DFT results

crystal  space group  theory  remark  formation energy referenced to the C2/m phases of CsBeCl3 and CsBeBr3 [meV/atom]
ordered CsBeBr1.5Cl1.5  P1  HSE06  doubtful: it includes the strain energy of another functional's geometry  -4.465